Q: What does r2SCAN+rVV10 give for the etch step *Ga + *OH + HBr(g) → *Ga-Br + H2O(g) (HBr turning OH into H2O) on GaAs(110), with one OH on each top Ga and one H on each top As (1.35 nm² cell) (remark: the surface is metastable, as it has a lower form)?
A: The bond length of the newly formed Ga–Br bond in the product state is 2.35 Å.